Calculated properties

formula & symmetry & system & method & remark & result \\
\hline
O$_{6}$Pr$_{2}$TiZn & Fm$\bar{3}$m & - & r2SCAN & - & net magnetization 0.40 μ_B/atom \\
Al$_{3}$AsP$_{2}$ & C222$_{1}$ & - & r2SCAN+D3(BJ) & doubtful: it includes the strain energy of another functional's geometry & energy relative to the I$\bar{4}$m2 ordering -1.671 meV atom⁻¹ \\
HfPdSi & Pnma & +0.75% shear strain between [001] and [010] & PBE & - & mean nearest-neighbour (NN) spacing 2.571 angstrom; shortest Hf nearest-neighbour distance 2.738 angstrom; largest Hf–ligand distance in the first coordination shell 3.468 angstrom \\
HfO$_{4}$Sn & Cmmm & - & r2SCAN & doubtful: it includes the strain energy of another functional's geometry & ΔH$_{f}$ -2.92 eV/atom \\
ordered W$_{0.5}$Mo$_{0.5}$N & P6$_{3}$/mmc & - & PBE & - & average volume per atom 10.2 Å³ per atom \\
ordered Zn$_{0.5}$Cd$_{0.25}$Hg$_{0.25}$Se & P$\bar{4}$2m & - & PET-OMat-S (machine-learned potential) & - & ΔH$_{f}$ -0.54 eV/atom \\
bismuth telluride & - & atomically thin sheet, +2.25% biaxial strain in its plane & r2SCAN & - & electron affinity χ 4.73 eV \\
ordered Sn$_{0.25}$Si$_{0.75}$O$_{2}$ & P2/m & +5.4% shear strain between [010] and [100] & PBE+D3(BJ) & - & calculated bandgap 2.84 eV \\